Computed values

At the TASK level, tetragonal NbVO5 (space group P4/nmm, no. 129) (remark: doubtful) shows a conduction-band effective mass of 0.95 m0. According to HSE03, tetragonal CaMgZn2In (space group I-4m2, no. 119) (lattice fixed to that of CaMgZn2Al) has a lowest ω_opt(Γ) (< 0 if imaginary) of 97.63 1/cm. According to PBEsol, tetragonal HfNiSi (space group P4/nmm, no. 129) has a formation energy per atom of -0.9 eV/atom. According to AM05, rhombohedral Cs2SrSe2O8 (space group R-3m, no. 166) has a conduction-band effective mass of 0.50 m0. According to PBEsol, tetragonal Li2PbGeS4 (space group I-42m, no. 121) has a volume per atom of 20 Å3/atom. At the MS-PBEl level, tetragonal InAl4As4Sb (space group I-4m2, no. 119) shows a volume per atom of 26 Å3/atom. According to PBEsol, rhombohedral SrIrZn2 (space group R3m, no. 160) (-4.5% biaxial strain parallel to (0001)) has a lowest ω_opt(Γ) (< 0 if imaginary) of 28.65 1/cm. According to MS-PBEl, rock-salt zirconium monocarbide (+3% equibiaxial strain in (110), other strain components zero) has a density of states within about 0.2 eV of the Fermi energy of 0.145 states/eV per atom, an E_strain of 37.54 meV atom⁻¹ and an average of the two in-plane principal stresses (tension taken as positive) of 14.58 GPa. At the BEEF-vdW level, L12 Ag3In shows a computed bandgap energy of 0.0 eV. At the r2SCAN level, tetragonal ordered Mg0.2Cd0.8Se (space group I-4, no. 82) (remark: without LO-TO splitting) shows a highest-frequency Γ mode without LO–TO splitting of 275 1/cm. At the LDA level, hexagonal CuHgAs (space group P6_3mc, no. 186) shows a volume per atom of 20 Å3/atom. According to r2SCAN, Sc5SbAs4 (space group Immm) has a computed bandgap energy of 0.0 eV.